crystal; system; theory; surface formation energy [J m⁻²]
Rh2O3(II)-type In2O3; (100) face, t_film = 4.0 Å; PBEsol; 1.22